First-principles data

Compound, Symmetry, System, Method, Remark, Result
Zr2TaRh, #123, -, GGA-PBEsol, without LO-TO splitting, maximum zone-center phonon frequency (no LO-TO splitting) 213 1/cm
4Hc-TaSe2, P63mc, "Te substituting for Se (site 2 of 4), 1 in 24", rVV10, -, DOS near EF (about ±0.4 eV) 0.694 states/eV per atom
ZnIn4P4S, R3m, "(11-20) surface, 4.1 Å film", HSE, -, E_vac − E_VBM 5.86 eV
Sr4GeS5, #79, -, HSE, -, unit-cell parameter a 9.400 Å; unit cell dimension c 5.998 Å
IrRhSn, #62, -, SCAN, doubtful: it includes the strain energy of another functional's geometry, ΔH_mix relative to Rh2Sn (Pnma) and Ir2Sn (Pnma) -3.286 meV per atom
Y3AgCu2, P4/mmm, -, GGA-PBEsol, -, formation enthalpy -0.26 eV/atom
Au4In2Sb(0001) surface, #166, film 13.2 angstroms in thickness, GGA-PBEsol, -, work function 4.43 eV
Rh5Cu(110) surface, #123, film 5.7 angstroms in thickness, GGA-PBEsol, -, surface energy σ 2.69 J m⁻²
IrSbTe, #29, -, HSE, doubtful: two programs disagree under PBEsol, formation enthalpy -0.64 eV/atom
PdBiS, #198, "Cl_S, substitution level 1/8", HSE, -, DOS near EF (about ±0.4 eV) 0.244 states/eV per atom
L12 Pt3In, Pm-3m, "Mo substituting for In, 1 in 8", vdW-DF3-opt1, -, DOS near EF (about ±0.4 eV) 0.607 states/eV per atom
SiGeO4, #65, "Al_Si, substitution level 1/4", r²SCAN, doubtful: it includes the strain energy of another functional's geometry, energy of substitution 0.88 eV
BaPtIn3, P4/nmm, "(100) surface, 7.2 Å film", r²SCAN+SOC, -, work function 3.69 eV
BiSb3S2Se4, #6, -, DD-r²SCANH, -, calculated band-gap energy 0.88 eV
In6GaPAs6, #44, "Mg_In (site 4 of 6), substitution level 1/12", GGA-PBEsol, -, energy of substitution 0.15 eV
Mo2Zn(10-10) surface, #164, film 7.7 angstroms in thickness, r²SCAN, -, surface energy σ 3.05 J m⁻²
CaRhPtGa2(100) surface, #129, film 8.5 angstroms in thickness, vdW-DF-cx, -, calculated band-gap energy 0.00 eV
MnS, #36, "Cl_S, substitution level 1/16", r²SCAN, doubtful, M_tot per cell 0.163 Bohr magnetons; maximum site-projected spin moment 4.181 Bohr magnetons
Al2GaP2As(010) surface, #44, film 3.9 angstroms in thickness, HSE06@PBE, -, calculated lowest direct band-gap energy E_dir 2.876 eV
tetragonal SrCuO2, -, "Sb_Cu, 12.5% Sb doping", HSE, -, DOS near EF (about ±0.4 eV) 0.134 states/eV per atom
Sc2Zn2O5, #160, "Y_Sc (5-fold site), substitution level 1/8", DFT-LDA, doubtful: it includes the strain energy of another functional's geometry, energy of substitution 1.16 eV
Na2ScCrO4, #10, "neutral Va_O (6-fold site), supercell of 32 atoms", DD-r²SCANH, -, calculated width of the largest electronic gap close to EF 3.048 eV; calculated ε(lowest unoccupied) − ε(highest occupied) 3.048 eV; M_tot per cell 12 Bohr magnetons; maximum site-projected spin moment 3.442 Bohr magnetons
ZrRhAl2, #123, "Sn_Al, substitution level 1/16", PET-OMAD-S (machine-learned potential), -, energy of substitution 0.72 eV
Y4N2STeSe, Cm, -, r²SCAN, -, Te–neighbour distance averaged over the 6 closest atoms 3.204 Å; Se–neighbour distance averaged over the 6 closest atoms 3.095 Å